DFT results

gaseous CHCl, name: chloromethylene by CCSD(T)//ωB97X-D3(BJ) (remark: a ground state's spin is unsure; spin-contaminated) -> vertical ionization potential 9.69 eV, adiabatic IP 9.13 eV, adiabatic electron affinity 1.23 eV
an extra H atom in amorphous Ta2N, mean over cells by r2SCAN (remark: not checked against measurements; a learned potential made the glass) -> zero-point correction to the solution energy at the most stable site (from H2 gas) 0.07 eV, zero-point correction to the activation energy of permeation (from H2 gas) 0.05 eV, zero-point correction to the activation energy of diffusion -0.02 eV
W(110) (clean surface), reaction Hf(NEtMe)4 → C12H31HfN4* + H* (by C-H scission; Hf(NEtMe)4 = tetrakis(ethylmethylamido)hafnium) at a full inhibitor layer of (dimethylamino)trimethylsilane (bound by SiMe3(NMe2) → SiC5H14N* + ½ H2; 2.0 per nm²), less one molecule per cell,, 1.48 nm² supercell, gas pressure 10 Pa by transition-state theory on rev-vdW-DF2//r²SCAN+rVV10 (remark: not checked against measurements; with estimated vibrations) -> log10(r_net / s⁻¹) per site at 150 °C, competing reactions neglected 4.1, log10(r_net / s⁻¹) per site at 250 °C, competing reactions neglected 4.0, log10(r_net / s⁻¹) per site at 350 °C, competing reactions neglected 3.5
gas-phase reaction GaBr → Ga + Br by a collision-limit estimate on r²SCAN-D4//PBE0-D3(BJ) (remark: not checked against measurements) -> log10 of an upper bound on the high-pressure rate constant in s⁻¹ at 200 °C -30.5, log10 of an upper bound on the high-pressure rate constant in s⁻¹ at 300 °C -22.6, log10 of an upper bound on the high-pressure rate constant in s⁻¹ at 400 °C -17.0
AlN(10-10), with one NH2 on each top Al and one H on each top N, reaction N-AlMeCl* + H → N-AlCl(CH2)* + H2 (hydrogen abstraction by a radical; following N-H* + AlMe2Cl → N-AlMeCl* + CH4; the grafted Al is bonded to one N and one NH2 of the surface), 0.93 nm² cell by HSE06-D3(BJ)//r²SCAN+rVV10 (remark: not checked against measurements) -> activation energy from the adsorbed state 0.28 eV, relative energy of the TS (separated reactants = 0) 0.24 eV, back-reaction barrier from the surface-bound products 0.39 eV, overall barrier E_b (biggest climb from any state to a downstream state, up to and including desorption) 0.28 eV
hydroxylated monoclinic ZrO2(-111) facet bearing 4.5 bridging OH groups per square nanometer, reaction [C4H9O]* + Ru(tmm)(CO)3 → [C4H9O]Ru(tmm)(CO)2* + CO (Ru(tmm)(CO)3 = tricarbonyl(trimethylenemethane)ruthenium) at a full inhibitor layer of butanal (bound by butanal + H* → C4H9O*; 3.0 per nm²), in-plane cell area 1.33 nm² by ωB97M-V//r²SCAN+rVV10 (remark: not checked against measurements; an unconfirmed saddle) -> E_TS − E(separated reactants) 1.16 eV, activation barrier from the adsorbed state 1.84 eV
reactant complex of the gas-phase abstraction Ru(C6H6)(chd) + CH3 → Ru(cyclo[CH2CHCHCHCHCH])(C6H6) + CH4, doublet; chd: 1,3-cyclohexadiene by ωB97M-V//ωB97X-D3(BJ) (remark: not checked against measurements) -> enthalpy relative to the separated reactants at 298 K -4.4 kJ/mol
reaction cyclo[C(CH2CH3)CH2CH2CHCH]* → EtCpH* + H* on Ru(10-15), EtCpH: 1-ethylcyclopentadiene by optB88-vdW//rev-vdW-DF2 (remark: not checked against measurements) -> reaction energy with each species adsorbed separately -0.43 eV
GaP [F-43m], Zr on Ga's site at the coherent twin boundary on (111), a rotation twin, charge +1 by r²SCAN (VASP) (remark: not checked against measurements; uncertain by about 0.005 eV from the potential step across the fault) -> dopant segregation energy at the site closest to the fault plane, taken from the side of the polar fault with the lower dopant energy, negative values meaning segregation is favored -0.068 eV, dopant segregation energy at the most favorable site near the fault, taken from the side of the polar fault with the lower dopant energy, negative values meaning segregation is favored -0.081 eV
NF2Br → NF2 + Br (gas phase) by PBE0-D3(BJ)//ωB97X-D3(BJ) (remark: not checked against measurements) -> 0 K bond dissociation energy 0.95 eV
gas-phase negative ion formation via e⁻ + CoOBr → CoO⁻ + Br by B2GP-PLYP-D3(BJ)//ωB97X-D3(BJ) (remark: not checked against measurements; a ground state's spin is unsure) -> E_th (thermochemical, 0 K) 2.21 eV
gaseous Rh(C2H4)⁻, singlet, anion of: (ethylene)rhodium by r²SCAN-D4//ωB97X-D3(BJ) -> triplet energy relative to the singlet (without ZPE) 0.32 eV